{"formula": "YWN3", "sg": "Pm, #6", "case": "(001) biaxial strain, ε = +2.4%", "xc": "PET-OMat-S (machine-learned potential)", "V/N [Å3/atom]": 16.0}
{"formula": "PbZn5S4Te2", "sg": "Cm, #8", "case": "fixed HgZn5S4Te2 cell", "xc": "DFT-PBEsol", "calculated direct gap E_g,dir [eV]": 1.286}
{"formula": "I2Cl", "sg": "P1, #1", "xc": "PBEsol+D3(BJ)", "V/N [Å3/atom]": 33.7}
{"formula": "LaAuZn2Sn", "sg": "Imm2", "xc": "DFT-r2SCAN", "formation energy from the elements [eV/atom]": -0.57}
{"formula": "BaIrSiO6", "sg": "P312, #149", "case": "[11-20] axis strained uniaxially by -1%", "xc": "r²SCAN+rVV10", "N(E) within ~0.2 eV of E_F [states/eV per atom]": 0.202, "spin polarisation in the vicinity of the Fermi level [%]": 64.20, "largest local spin magnetic moment μ_spin [Bohr magnetons]": 1.254, "strain energy [meV per atom]": 0.660, "stress along the uniaxial loading direction (positive for tension) [GPa]": -1.532}
{"formula": "ZnGaAsS", "sg": "R3m, #160", "case": "(0001) biaxial strain, ε = +1.5%", "xc": "DFT-r2SCAN", "V/N [Å3/atom]": 21.7}
{"formula": "CaAgMgSi2", "sg": "I-4m2", "xc": "MS-PBEl", "calculated energy gap [eV]": 0.00}
{"formula": "Sn2Se", "sg": "P63/mmc", "xc": "DFT-HSE06", "calculated energy gap [eV]": 0.00}